First-principles data

With transition-state theory on optB88-vdW//r²SCAN+rVV10, we obtain for HfCl4 adsorbed on a full inhibitor layer of pinacolborane (bound by HBpin → BC6H12O2* + ½ H2; 2.7 per nm²) on clean W(110) (1.48 nm² cell, gas at 10 Pa) (remark: not checked against measurements; it binds more strongly between the inhibitors; rates may be too high at low temperature; with estimated vibrations) a log10 of the equilibrium fractional coverage by the intact molecule, ignoring reactions (250 °C) of -7.9.

With rev-vdW-DF2//r²SCAN+rVV10, we obtain for the reaction Si-H* + MoOCl4 → Si-MoOCl3* + HCl on (NH2 + H)/Si(100)-(2×1) (1 NH2 and 1 H per dimer, all NH2 on the same side of the row) (1.18 nm² cell) (remark: not checked against measurements) a reaction energy (from the separated reactants to the adsorbed products) of -0.57 eV, a reaction energy (from the separated reactants to the separated products) of -0.49 eV and a desorption energy of the gaseous product of 0.08 eV.